First-principles data

Compound & Space group & Functional & Result \\
\hline
Hg(ClO4)2·6H2O & P-3m1 & r2SCAN+rVV10 & m*_DOS (electrons) 0.85 m_e; 300 K effective density of conduction-band states N_C 2e+19 cm⁻³; spacing of the two lowest CBs 2.51 eV; effective hole mass 17 m_e; m*_DOS,h 20 m_e; valence-band effective DOS at room temperature 2.2e+21 cm⁻³ \\
H6MnRbZn & P-6m2 & r²SCAN & m*_DOS (electrons) 6.0 m_e; 300 K effective density of conduction-band states N_C 3.7e+20 cm⁻³; CB1–CB2 separation within the CBM spin channel 0.00 eV; effective hole mass 1.4 m_e; m*_DOS,h 3.3 m_e; valence-band effective DOS at room temperature 1.5e+20 cm⁻³ \\
FrRbI2 & R-3m & r2SCAN+rVV10 & m*_DOS (electrons) 0.33 m_e; 300 K effective density of conduction-band states N_C 4.8e+18 cm⁻³; spacing of the two lowest CBs 1.75 eV; effective hole mass 2.7 m_e; m*_DOS,h 5.1 m_e; valence-band effective DOS at room temperature 2.8e+20 cm⁻³ \\
Cl6NaOs & R-3 & r2SCAN+rVV10 & m*_DOS (electrons) 6.6 m_e; 300 K effective density of conduction-band states N_C 4.3e+20 cm⁻³; CB1–CB2 separation within the CBM spin channel 0.05 eV; effective hole mass 3.3 m_e; m*_DOS,h 3.7 m_e; valence-band effective DOS at room temperature 1.8e+20 cm⁻³ \\
Cs2TiF7 & C2/c & r²SCAN & m*_DOS (electrons) 7.5 m_e; 300 K effective density of conduction-band states N_C 5.2e+20 cm⁻³; CB1–CB2 separation within the CBM spin channel 0.00 eV; energy offset to the CBM of the other spin channel 3.92 eV; effective hole mass 14 m_e; m*_DOS,h 13 m_e \\
Br3KNi & Pnma & r2SCAN+U+rVV10 & m*_DOS (electrons) 13 m_e; 300 K effective density of conduction-band states N_C 1.2e+21 cm⁻³; CB1–CB2 separation within the CBM spin channel 0.00 eV; effective hole mass 2.1 m_e; m*_DOS,h 4.2 m_e; valence-band effective DOS at room temperature 2.2e+20 cm⁻³ \\
NpO6RhY & P-31c & r²SCAN & m*_DOS (electrons) 6.5 m_e; 300 K effective density of conduction-band states N_C 4.2e+20 cm⁻³; CB1–CB2 separation within the CBM spin channel 0.00 eV; energy offset to the CBM of the other spin channel 0.09 eV; effective hole mass 2.7 m_e; m*_DOS,h 6.0 m_e \\
BeI4Li2 & I-42m & r2SCAN+rVV10 & m*_DOS (electrons) 0.53 m_e; 300 K effective density of conduction-band states N_C 9.8e+18 cm⁻³; spacing of the two lowest CBs 0.35 eV; effective hole mass 3.0 m_e; m*_DOS,h 8.7 m_e; valence-band effective DOS at room temperature 6.5e+20 cm⁻³ \\
Cs2MgNp2S6 & C2/m & r2SCAN+rVV10 & m*_DOS (electrons) 9.0 m_e; 300 K effective density of conduction-band states N_C 6.7e+20 cm⁻³; CB1–CB2 separation within the CBM spin channel 0.04 eV; effective hole mass 23 m_e; m*_DOS,h 16 m_e; valence-band effective DOS at room temperature 1.5e+21 cm⁻³ \\
Rb2Sb4S7 & P-1 & r2SCAN+rVV10 & m*_DOS (electrons) 3.5 m_e; 300 K effective density of conduction-band states N_C 1.6e+20 cm⁻³; spacing of the two lowest CBs 0.08 eV; effective hole mass 4.8 m_e; m*_DOS,h 4.9 m_e; valence-band effective DOS at room temperature 2.7e+20 cm⁻³ \\
Na3Pm2AcSe6 & C2/m & r2SCAN+rVV10 & m*_DOS (electrons) 1.0 m_e; 300 K effective density of conduction-band states N_C 2.5e+19 cm⁻³; spacing of the two lowest CBs 0.44 eV; effective hole mass 1.2 m_e; m*_DOS,h 3.2 m_e; valence-band effective DOS at room temperature 1.5e+20 cm⁻³ \\
C12H14N2O2S2 & P-1 & r2SCAN+rVV10 & m*_DOS (electrons) 12 m_e; 300 K effective density of conduction-band states N_C 1e+21 cm⁻³; spacing of the two lowest CBs 0.00 eV; effective hole mass 6.9 m_e; m*_DOS,h 8.1 m_e; valence-band effective DOS at room temperature 5.8e+20 cm⁻³ \\
Li2Pb3PuS6 & C2/m & r²SCAN & m*_DOS (electrons) 10 m_e; 300 K effective density of conduction-band states N_C 8.4e+20 cm⁻³; CB1–CB2 separation within the CBM spin channel 0.18 eV; effective hole mass 0.79 m_e; m*_DOS,h 1.0 m_e; valence-band effective DOS at room temperature 2.6e+19 cm⁻³ \\
AgNb13O33 & C2 & r²SCAN & m*_DOS (electrons) 1.8 m_e; 300 K effective density of conduction-band states N_C 6e+19 cm⁻³; spacing of the two lowest CBs 0.09 eV; effective hole mass 4.3 m_e; m*_DOS,h 6.8 m_e; valence-band effective DOS at room temperature 4.5e+20 cm⁻³ \\
Cl9CsSb2Tl2 & P-3m1 & r2SCAN+rVV10 & m*_DOS (electrons) 2.5 m_e; 300 K effective density of conduction-band states N_C 9.7e+19 cm⁻³; spacing of the two lowest CBs 0.00 eV; effective hole mass 0.71 m_e; m*_DOS,h 0.84 m_e; valence-band effective DOS at room temperature 1.9e+19 cm⁻³ \\
HgN2Br2 & C2/m & r2SCAN+rVV10 & m*_DOS (electrons) 1.6 m_e; 300 K effective density of conduction-band states N_C 5.2e+19 cm⁻³; spacing of the two lowest CBs 1.83 eV; effective hole mass 1.6 m_e; m*_DOS,h 5.1 m_e; valence-band effective DOS at room temperature 2.9e+20 cm⁻³ \\
CaSb4Te7 & P-3m1 & r2SCAN+rVV10 & m*_DOS (electrons) 0.41 m_e; 300 K effective density of conduction-band states N_C 6.6e+18 cm⁻³; spacing of the two lowest CBs 0.05 eV; effective hole mass 0.22 m_e; m*_DOS,h 0.20 m_e; valence-band effective DOS at room temperature 2.3e+18 cm⁻³ \\
CoH6K2Na & Fm-3m & r²SCAN & m*_DOS (electrons) 1.5 m_e; 300 K effective density of conduction-band states N_C 4.6e+19 cm⁻³; spacing of the two lowest CBs 2.32 eV; splitting of the top two valence bands 0.00 eV \\
Ba2GdRuO6 & Fm-3m & r²SCAN & m*_DOS (electrons) 1.4 m_e; 300 K effective density of conduction-band states N_C 4e+19 cm⁻³; CB1–CB2 separation within the CBM spin channel 0.54 eV; effective hole mass 2.4 m_e; m*_DOS,h 3.2 m_e; valence-band effective DOS at room temperature 1.4e+20 cm⁻³ \\
gallium(I) iodide (GaI) & I4/mmm & r2SCAN+rVV10 & m*_DOS (electrons) 0.69 m_e; 300 K effective density of conduction-band states N_C 1.4e+19 cm⁻³; spacing of the two lowest CBs 2.66 eV; effective hole mass 0.37 m_e; m*_DOS,h 0.94 m_e; valence-band effective DOS at room temperature 2.3e+19 cm⁻³ \\
C12H14Br2CuN2 & P2_1/c & r2SCAN+rVV10 & m*_DOS (electrons) 17 m_e; 300 K effective density of conduction-band states N_C 1.8e+21 cm⁻³; CB1–CB2 separation within the CBM spin channel 0.00 eV; effective hole mass 14 m_e; m*_DOS,h 10 m_e; valence-band effective DOS at room temperature 8.1e+20 cm⁻³ \\
Ag3F7Mn & Cm & r2SCAN+U & m*_DOS (electrons) 12 m_e; 300 K effective density of conduction-band states N_C 1.1e+21 cm⁻³; CB1–CB2 separation within the CBM spin channel 1.48 eV; effective hole mass 4.4 m_e; m*_DOS,h 8.5 m_e; valence-band effective DOS at room temperature 6.2e+20 cm⁻³ \\
BaClO4Ru & P-1 & r²SCAN & m*_DOS (electrons) 4.3 m_e; 300 K effective density of conduction-band states N_C 2.2e+20 cm⁻³; CB1–CB2 separation within the CBM spin channel 0.01 eV; energy offset to the CBM of the other spin channel 0.27 eV; effective hole mass 11 m_e; m*_DOS,h 8.1 m_e \\
F6Fr2RbV & R-3m & r2SCAN+U & m*_DOS (electrons) 20 m_e; 300 K effective density of conduction-band states N_C 2.2e+21 cm⁻³; CB1–CB2 separation within the CBM spin channel 1.84 eV; energy offset to the CBM of the other spin channel 1.22 eV; m*_DOS,h 30 m_e; valence-band effective DOS at room temperature 4.2e+21 cm⁻³ \\
TaNb3V4O20 & Pm & r²SCAN & m*_DOS (electrons) 0.94 m_e; 300 K effective density of conduction-band states N_C 2.3e+19 cm⁻³; spacing of the two lowest CBs 0.00 eV; effective hole mass 2.8 m_e; m*_DOS,h 4.7 m_e; valence-band effective DOS at room temperature 2.5e+20 cm⁻³ \\
Cu3F12K2Li & C2 & r²SCAN & m*_DOS (electrons) 14 m_e; 300 K effective density of conduction-band states N_C 1.3e+21 cm⁻³; CB1–CB2 separation within the CBM spin channel 0.04 eV; effective hole mass 14 m_e; m*_DOS,h 9.5 m_e; valence-band effective DOS at room temperature 7.3e+20 cm⁻³ \\
FO3PZn & P-1 & r²SCAN & m*_DOS (electrons) 0.54 m_e; 300 K effective density of conduction-band states N_C 9.9e+18 cm⁻³; spacing of the two lowest CBs 1.42 eV; effective hole mass 3.5 m_e; m*_DOS,h 4.7 m_e; valence-band effective DOS at room temperature 2.5e+20 cm⁻³ \\
F7Li2Tc & C2/c & r²SCAN & m*_DOS (electrons) 26 m_e; 300 K effective density of conduction-band states N_C 3.2e+21 cm⁻³; CB1–CB2 separation within the CBM spin channel 0.00 eV; effective hole mass 36 m_e; m*_DOS,h 19 m_e; valence-band effective DOS at room temperature 2e+21 cm⁻³ \\
alpha-AlLiO6Si2 & - & r²SCAN & m*_DOS (electrons) 0.47 m_e; 300 K effective density of conduction-band states N_C 8.1e+18 cm⁻³; spacing of the two lowest CBs 3.03 eV; effective hole mass 3.0 m_e; m*_DOS,h 4.2 m_e; valence-band effective DOS at room temperature 2.2e+20 cm⁻³ \\
body-centered tetragonal niobium(IV) oxide & I4_1/a & r²SCAN & m*_DOS (electrons) 5.1 m_e; 300 K effective density of conduction-band states N_C 2.8e+20 cm⁻³; spacing of the two lowest CBs 0.00 eV; effective hole mass 6.5 m_e; m*_DOS,h 7.8 m_e; valence-band effective DOS at room temperature 5.5e+20 cm⁻³ \\
Ce2PrS6Tl3 & C2/m & r2SCAN+rVV10 & m*_DOS (electrons) 7.8 m_e; 300 K effective density of conduction-band states N_C 5.4e+20 cm⁻³; CB1–CB2 separation within the CBM spin channel 0.00 eV; energy offset to the CBM of the other spin channel 0.31 eV; m*_DOS,h 13 m_e; valence-band effective DOS at room temperature 1.2e+21 cm⁻³ \\
BNa3O7SiV & P2_1/m & r2SCAN+U & m*_DOS (electrons) 15 m_e; 300 K effective density of conduction-band states N_C 1.5e+21 cm⁻³; CB1–CB2 separation within the CBM spin channel 0.00 eV; effective hole mass 17 m_e; m*_DOS,h 12 m_e; valence-band effective DOS at room temperature 9.8e+20 cm⁻³ \\